Simulation summary

Within r2SCAN, for the best-conducting or the mean polarisation, KZn2O2 in I4/mmm is found to have a photon energy at which the imaginary part of the interband dielectric function reaches 1 (highest-conductivity polarization or polarization average) of 4.55 eV and an E_pl of the lowest plasmon mode (best-conducting or average polarization) of 2.04 eV.

LaNb3O8 in Amm2 was studied in r2SCAN, for the best-conducting or the mean polarisation, where its photon energy at which the imaginary part of the interband dielectric function reaches 1 (highest-conductivity polarization or polarization average) equals 0.31 eV and its E_pl of the lowest plasmon mode (best-conducting or average polarization) equals 2.20 eV.

Na2Nd3Te2Se3 in R3m (wavelength: 633, thickness: 10) was studied in r2SCAN, for the best-conducting or the mean polarisation, where its photon energy at which the imaginary part of the interband dielectric function reaches 1 (highest-conductivity polarization or polarization average) equals 0.75 eV.

Sr2LaO3 in I4/mmm was studied in r2SCAN+rVV10, for the best-conducting or the mean polarisation, where its photon energy at which the imaginary part of the interband dielectric function reaches 1 (highest-conductivity polarization or polarization average) equals 2.52 eV and its E_pl of the lowest plasmon mode (best-conducting or average polarization) equals 2.04 eV.

Within r2SCAN, for the best-conducting or the mean polarisation, Sr3La2O5 in I4/mmm is found to have a photon energy at which the imaginary part of the interband dielectric function reaches 1 (highest-conductivity polarization or polarization average) of 0.69 eV.

Within r2SCAN+D4, for the best-conducting or the mean polarisation, ZrTeSe in P3m1 is found to have a photon energy at which the imaginary part of the interband dielectric function reaches 1 (highest-conductivity polarization or polarization average) of 0.63 eV.

Ca3La2C10 in Immm was studied in r2SCAN, for the best-conducting or the mean polarisation, where its photon energy at which the imaginary part of the interband dielectric function reaches 1 (highest-conductivity polarization or polarization average) equals 3.22 eV and its E_pl of the lowest plasmon mode (best-conducting or average polarization) equals 2.07 eV.

SrLaNiO4 in I4mm (wavelength: 555, thickness: 200) was studied in r2SCAN, for the best-conducting or the mean polarisation, where its photon energy at which the imaginary part of the interband dielectric function reaches 1 (highest-conductivity polarization or polarization average) equals 0.35 eV.

Within r2SCAN, for the best-conducting or the mean polarisation, ZnGa5O8 in F-43m is found to have a photon energy at which the imaginary part of the interband dielectric function reaches 1 (highest-conductivity polarization or polarization average) of 0.92 eV and an E_pl of the lowest plasmon mode (best-conducting or average polarization) of 1.90 eV.

Within r2SCAN, for the best-conducting or the mean polarisation, KLa2Mn2O7 in I4/mmm is found to have a photon energy at which the imaginary part of the interband dielectric function reaches 1 (highest-conductivity polarization or polarization average) of 0.33 eV.

Sr2Ag4Nb3O10 in Cmmm was studied in r2SCAN+rVV10, for the best-conducting or the mean polarisation, where its photon energy at which the imaginary part of the interband dielectric function reaches 1 (highest-conductivity polarization or polarization average) equals 3.38 eV and its E_pl of the lowest plasmon mode (best-conducting or average polarization) equals 1.76 eV.

ZnSb3O8 in Immm was studied in r2SCAN, for the best-conducting or the mean polarisation, where its photon energy at which the imaginary part of the interband dielectric function reaches 1 (highest-conductivity polarization or polarization average) equals 4.28 eV and its E_pl of the lowest plasmon mode (best-conducting or average polarization) equals 1.74 eV.